Simulation summary

| Compound | System | Functional | Remark | Result |
|---|---|---|---|---|
| reduced-density amorphous InGaZnO₄ (ρ = 4.75 g cm⁻³) | O atom (neighbours In at 2.09 Å (which has 5 O), In at 2.12 Å (5 O), In at 2.15 Å (4 O); 2.46 Å from the defect) at an O vacancy (charge 0; the missing O was bonded to 3 In; nearest metals In at 1.7 Å, In at 1.9 Å, In at 2.0 Å, Zn at 3.1 Å and Zn at 3.4 Å) | r²SCAN ΔSCF | not checked against measurements; a learned potential made the glass | O 1s chemical shift in binding energy, referenced to the average of all O sites in the defect-free film -0.78 eV |
| monoclinic-phase HfO₂(010) capacitor with W(110) electrodes and 5.6 excess O atoms per nm² | O atom (bonded to 2 Hf at 1.99 Å with an angle of 109°; 2.0 Å from the defect's centre; 1.8 Å into the monoclinic HfO2(010) from the electrode's outer plane) at a W vacancy (in the electrode's outer plane) in a stack | PBEsol ΔSCF on r²SCAN geometries | atoms' shifts narrowly missed their lab check; one small model of the interface; the shift's zero is unsure by a few tenths of an eV | O 1s core-level binding-energy shift ΔE_B from the mean peak position 3 to 5.5 Å from the metal in monoclinic HfO₂(010) with the defect absent -0.85 eV; O 1s core-level shift in the initial-state approximation, referenced to the average over sites 3–5.5 Å from the metal in defect-free m-HfO₂(010) -0.50 eV; final-state binding-energy shift ΔE_final of O 1s w.r.t. the site average in pristine m-HfO₂(010) at a distance of 3 to 5.5 Å from the metal -0.35 eV |
| amorphous indium gallium oxide with an atomic In:Ga ratio of 1:1 | O atom (neighbours Ga at 1.81 Å (which has 4 O), In at 2.08 Å (5 O), In at 2.20 Å (6 O); 2.58 Å from the defect) at interstitial H (charge -1; as H on metal; nearest metals In at 1.8 Å, Ga at 2.7 Å, In at 2.8 Å, Ga at 2.9 Å and Ga at 3.1 Å) | HSE06 ΔSCF on r²SCAN geometries | not checked against measurements; a learned potential made the glass; usually not the lowest form at this charge; without the cell's charged background, about 0.2 eV higher per unit of positive charge | O 1s chemical shift in binding energy, referenced to the average of all O sites in the defect-free film -0.47 eV |
| Al₂O₃/GaAs(001) stack (Ga-terminated substrate) | O atom (bonded to 1 Al at 1.74 Å and 2 Ga at 1.94 to 1.96 Å; at the interface) in a stack | PBEsol ΔSCF on HSE06 geometries | atoms' shifts narrowly missed their lab check; one small model of the interface | O 1s XPS peak shift towards higher binding energy from the average position inside the amorphous Al₂O₃ -0.60 eV; O 1s binding-energy shift in the initial-state approximation, referenced to the mean line inside the amorphous Al₂O₃ layer 0.51 eV; O 1s binding-energy shift due to final-state effects (reference: average line inside the amorphous Al₂O₃ film) -1.11 eV |
| a-Al₂O₃ on (-201)-oriented β-Ga₂O₃ | O atom (bonded to 2 Al at 1.94 to 2.06 Å and 2 Ga at 1.94 to 2.02 Å; 0.7 Å into the amorphous Al2O3 from the interface) in a stack | PBEsol ΔSCF on HSE06 geometries | atoms' shifts narrowly missed their lab check; one small model of the interface; the glass has partly ordered; includes this model's interface dipole | O 1s binding energy shift with respect to the average peak position within the β-Ga₂O₃ 0.09 eV; initial-state part of the O 1s shift (relative to the mean line inside the β-Ga2O3) -0.20 eV; final-state (screening) part of the O 1s shift (relative to the mean line inside the β-Ga2O3) 0.29 eV |
| (001)Si/SiO₂ structure | O atom (bonded to 2 Si at 1.61 to 1.63 Å with an angle of 144°; 3.9 Å from the defect's centre; 1.8 Å into the amorphous SiO2 from the interface) at a Si dangling bond (backed by three Si, a model of the Pb1 centre) with N in place of the Si (charge 0; 1.2 Å into the Si from the interface) in a stack | HSE06 ΔSCF | atoms' shifts narrowly missed their lab check; one small model of the interface | O 1s core-level shift relative to the same atom in the defect-free structure -0.05 eV |
| bare RuAl(110) | O atom (bonded to C, and to Al and Ru of the surface) of intact adsorbed hexafluoroacetylacetone (enol), coverage 1.00 per nm² | PBEsol ΔSCF on r²SCAN+rVV10 geometries | not checked against measurements | core-level O 1s binding-energy shift (relative to O bonded to C in gaseous Hhfac, after adding the adsorbate-free surface's work function) -2.46 eV |
| amorphous gallium zinc oxide with an atomic Ga:Zn ratio of 5:1 | O atom (of a hydroxyl; neighbours Ga at 1.95 Å (which has 4 O), Ga at 1.99 Å (5 O); H at 0.977 Å; 0.98 Å from the defect) at interstitial H (charge +1; as a hydroxyl; nearest metals Ga at 2.5 Å, Ga at 2.5 Å, Zn at 2.6 Å, Zn at 2.9 Å and Ga at 3.1 Å) | LAK ΔSCF on r²SCAN geometries | a learned potential made the glass; without the cell's charged background, about 0.2 eV higher per unit of positive charge | O 1s chemical shift in binding energy, referenced to the average of all O sites in the defect-free film 1.85 eV |
| amorphous HfO2 on amorphous In2O3 | O atom (bonded to 3 In at 2.03 to 2.10 Å; 1.6 Å into the amorphous In2O3 from the interface) in a stack | r²SCAN ΔSCF on HSE06 geometries | atoms' shifts narrowly missed their lab check; one small model of the interface | O 1s XPS peak shift towards higher binding energy from the average position inside the amorphous In₂O₃ -0.51 eV |
| m-HfO₂(010) with TiN(001) top and bottom electrodes and 3.7 additional O atoms per nm² | O atom (bonded to 1 Ti at 1.94 Å and 2 Hf at 2.02 to 2.29 Å; 5.2 Å from the defect's centre; 2.0 Å into the monoclinic HfO2(010) from the electrode's outer plane) at an O vacancy (4.3 Å into the monoclinic HfO2(010) from the electrode's outer plane) in a stack | r²SCAN ΔSCF | atoms' shifts narrowly missed their lab check; one small model of the interface; includes a wider rearrangement of the stack | O 1s core-level shift relative to the same atom in the defect-free structure 0.40 eV |
| Si(100)-(2×1) with two H atoms per dimer, one at each end | O atom (in C3H6O2; bonded to H and C) of reacted EtCOOH (inserted into a surface Si-Si bond), adsorbate coverage of 0.85 per nm² | HSE06 ΔSCF on r²SCAN+rVV10 geometries | not checked against measurements; other products may be lower | core-level O 1s binding-energy shift (relative to O bonded to H and C in gaseous EtCOOH) -2.52 eV |
| amorphous indium gallium oxide with an atomic In:Ga ratio of 1:5 | O atom (of a hydroxyl; neighbours Ga at 1.87 Å (which has 5 O), In at 2.19 Å (5 O); H at 0.978 Å; 0.98 Å from the defect) at interstitial H (charge +1; as a hydroxyl; nearest metals Ga at 2.4 Å, Ga at 2.5 Å, In at 2.7 Å, Ga at 2.8 Å and Ga at 3.0 Å) | HSE06 ΔSCF on r²SCAN geometries | a learned potential made the glass; without the cell's charged background, about 0.2 eV higher per unit of positive charge | O 1s chemical shift in binding energy, referenced to the average of all O sites in the defect-free film 1.35 eV |
| bare α-Al₂O₃ (0001) substrate | O atom (in C3H9OSi; bonded to C and Si, and to Al of the surface) of reacted SiMe3(OMe) (split into C3H9OSi (on Al and O) and CH3 (on Al)), adsorbate coverage of 0.73 per nm² | HSE06 ΔSCF on r²SCAN+rVV10 geometries | not checked against measurements; other products may be lower | core-level O 1s binding-energy shift (relative to O bonded to C and Si in gaseous SiMe3(OMe)) 1.02 eV |
| amorphous oxide with a metal composition of In:Ga:Zn = 4:1:1 | O atom (of a hydroxyl; neighbours In at 2.24 Å (which has 6 O), In at 2.25 Å (6 O), In at 2.46 Å (5 O); H at 0.972 Å; 0.97 Å from the defect) at an O vacancy holding two H (charge +2; as one H on metal and a hydroxyl; the missing O was bonded to 4 In; nearest metals In at 2.1 Å, In at 2.2 Å, In at 2.3 Å, In at 2.7 Å and In at 3.6 Å) | HSE06 ΔSCF on r²SCAN geometries | a learned potential made the glass; includes a lasting rearrangement of the glass; without the cell's charged background, about 0.2 eV higher per unit of positive charge | O 1s chemical shift in binding energy, referenced to the average of all O sites in the defect-free film 1.80 eV |
| amorphous gallium zinc oxide with an atomic Ga:Zn ratio of 1:2 | O atom (neighbours Ga at 1.83 Å (which has 4 O), Zn at 1.90 Å (3 O), Zn at 2.01 Å (4 O); 2.82 Å from the defect) at an O vacancy (charge 0; the missing O was bonded to 1 Ga and 3 Zn; nearest metals Zn at 1.5 Å, Ga at 1.7 Å, Zn at 2.0 Å, Zn at 3.1 Å and Zn at 3.2 Å) | LAK ΔSCF on r²SCAN geometries | not checked against measurements; a learned potential made the glass | O 1s chemical shift in binding energy, referenced to the average of all O sites in the defect-free film -0.96 eV |
| amorphous indium gallium oxide with an atomic In:Ga ratio of 1:2 | O atom (neighbours Ga at 1.85 Å (which has 4 O), In at 2.09 Å (6 O), In at 2.14 Å (5 O)), melt-quench model no. 1, without defects | r²SCAN ΔSCF | not checked against measurements; a learned potential made the glass | O 1s chemical shift in binding energy, referenced to the average of all O sites in the defect-free film 0.02 eV |